First-principles data

We ran DFT-HSE06 on Pb6S5Se (C2/m) (-0.8% uniaxial strain along [100]) and found that its calculated lowest direct band-gap energy E_dir is 0.866 eV, its strain energy is 0.387 meV/atom and its stress along the uniaxial loading direction (positive for tension) is -0.531 GPa. When Ag4Sc4SeTe7 (R3m) is calculated with DFT-PBEsol, the calculated lowest direct band-gap energy E_dir is 0.483 eV.